Simulation summary

Formula  Space group  Theory  Computed band gap [eV]
hexagonal CaCuSb  P6₃/mmc  hybrid DFT (HSE06)  0.29
ZnIBr3  Fddd  DD-RSH-CAM with spin-orbit coupling  3.24
rhombohedral SnSb₂As₂  R3̄m  rev-vdW-DF2  0.00
orthorhombic SrIrH₇  P2₁2₁2  hybrid DFT (HSE06)  4.16